Task: estimate the r2SCAN+rVV10 result for EuGe3I8 [P3m1, no. 156].
Answer: electrons per atom (filled shells, Eu 5d) 1.4, electrons per atom (filled shells, Eu 4f) 7.0, band centre from the valence band top (filled shells, Eu 4f) -0.18 eV, electrons per atom (filled shells, Ge 4s) 2.0, band centre from the valence band top (filled shells, Ge 4s) -8.29 eV and electrons per atom (filled shells, Ge 4p) 1.9